1. IrGaO4 in I41md, neutral Ir vacancy, 24-atom cell: DFT-PBEsol DOS within ~0.4 eV of E_F 0.554 states/eV per atom
2. orthorhombic TiIr₅ in Cmmm: DFT-PBEsol V/N 14.1 Å³/atom
3. triclinic Zn₃Cd₂S₄Se in P1: BEEF-vdW electron band mass 0.14 m_e
4. HfV6Ge6 in P6/mmm: PET-MAD-S 1.6 (machine-learned potential) elastic constant C44 108.0 GPa, Poisson's ratio (Voigt–Reuss–Hill average) 0.213, aggregate compressional wave velocity V_P 6.138 km s⁻¹, S-wave velocity of the polycrystalline material 3.707 km s⁻¹, Debye temperature Θ_D from the average sound velocity 494.9 K
5. Fe3Co6Ni2Pd4 in Cm: MACE-MPA-0 (machine-learned potential) (remark: doubtful) mixing energy relative to FeCo₂Ni₂ and FeCo₂Pd₂ in the R3m structure 11.88 meV atom⁻¹
6. orthorhombic IrPdGe₂ in Pmn2₁: DFT (r2SCAN) cell length a 3.638 Å, cell parameter along the b axis 5.566 Å, lattice parameter c 6.235 Å
7. tetragonal SrAgGe₃ in I4mm: DFT (r2SCAN) cell length a 4.566 Å, lattice parameter c 10.52 Å
8. BaPdSn in P213, (001) surface, 10.6 Å film: DFT-PBEsol DOS within ~0.2 eV of E_F 0.623 states/eV per atom
9. rhombohedral HgZn₅S₄Te₂ in R3, v_S⁰ (site 2 of 2), relative to the pure elements, supercell of 24 atoms: hybrid DFT (HSE06) (remark: doubtful: it includes the strain energy of another functional's geometry) energy of formation 2.71 eV
10. rhombohedral MgZn₄S₃Te₂ in R3m: PET-OMAD-S (machine-learned potential) V/N 23.3 Å³/atom
11. tetragonal In₁₂SnBi₃ in P4/mmm, v_In⁰ (site 1 of 5), relative to the pure elements, supercell of 32 atoms: DFT-PBEsol energy of formation 0.55 eV
12. tetragonal TiCoNiZn in I4̄m2, (1 0 0) facet, slab thickness = 7.7 Å: DFT-PBEsol surface energy per unit area 2.39 J/m^2
13. MoCr4Pt in F-43m, W substituting for Cr, 1 in 16: DFT (r2SCAN) ΔE_sub 0.36 eV
14. Sc4Co2Cu in R-3m: DFT-PBEsol (remark: without LO-TO splitting) ω_max(Γ) 268 cm^-1
15. monoclinic Pb₅STe₄ in C2/m, Na_Pb (next to 6 Te), site fraction 1/15: DFT (r2SCAN) ΔE_sub -0.36 eV
16. rhombohedral CaBiO₃ in R3̄: MACE-MPA-0 (machine-learned potential) bulk modulus B_0 106 GPa